DFT results

| crystal | symmetry | system | method | remark | result |
|---|---|---|---|---|---|
| Ra2Ba3SrSe6 | Cm | - | DFT (PBEsol) | doubtful: it relaxed to a cell whose proportions differ from the given one's by over 8% | formation energy per atom -2.0 eV/atom |
| YLuH4S4Cl2 | Pm | - | DFT-LDA | - | computed VBM–CBM gap 2.1 eV |
| PbB2SnO6 | R-3 | - | HSE06 hybrid DFT | - | atomic volume 12 Å3/atom |
| MgAg2SnSe4 | I-42m | -0.5% biaxial strain in the (100) plane | HSE06 hybrid DFT | - | atomic volume 28 Å3/atom |